First-principles data

Crystal  Space group  Method  V/N [Å³ per atom]
monoclinic NaSr3Hf2Ta3N10  C2  r2SCAN  14
orthorhombic MgV2O5  Cmcm  r²SCAN+U  13